Simulation summary

With a collision-limit estimate on ωB97M-V//PBE0-D3(BJ) with Lindemann falloff, we obtain for the gas-phase reaction Al(iPr-amd)I2 → Al(iPr-amd)I + I (iPr-amd: N,N'-diisopropylacetamidinate) (remark: not checked against measurements) an upper bound on the rate constant as log10(k/s⁻¹), 300 °C, 100 Pa N2 of -16.2.
With a collision-limit estimate on r2SCAN-D4//PBE0-D3(BJ) with Lindemann falloff, we obtain for the gas-phase reaction Al(EtCp) → Al + EtCp (remark: not checked against measurements) an upper bound on the rate constant as log10(k/s⁻¹), 300 °C, 100 Pa N2 of -16.4.
Calculations on the gas-phase reaction Rh(EtCp)(chd) → Rh(cyclo[CH2CHCHCHCHCH]) + cyclo[C(CH2CH3)CHCH2CHCH] (chd: 1,3-cyclohexadiene) with transition-state theory on ωB97M-V//PBE0-D3(BJ) with Lindemann falloff (remark: this method missed its lab check on main-group rates; the saddle lies below the separated products; a ground state's spin is unsure; a bond opens before this saddle, over an unknown barrier) yield an upper bound on the rate constant as log10(k/s⁻¹), 300 °C, 100 Pa N2 of -15.7.
Calculations on the gas-phase reaction CH3CH2CH2CH2CH3 → CH3CH2CH2 + C2H5 with a collision-limit estimate on ωB97M(2)//PBE0-D3(BJ) with Lindemann falloff (remark: not checked against measurements) yield an upper bound on the rate constant as log10(k/s⁻¹), 300 °C, 100 Pa N2 of -13.1.